Task: estimate the SevenNet-l3i5 (machine-learned potential) result for a (1 0 0)-oriented t-hafnium(IV) oxide surface (film 3.5 angstroms in thickness).
Answer: γ_surf 0.9 J/m^2

Q: What does PET-OMat-S+D3(BJ) (machine-learned potential) give for a (112̄0)-oriented Al₂NP surface in R3m, no. 160 (film 5.2 angstroms in thickness)?
A: The γ_surf is 1.1 J/m^2.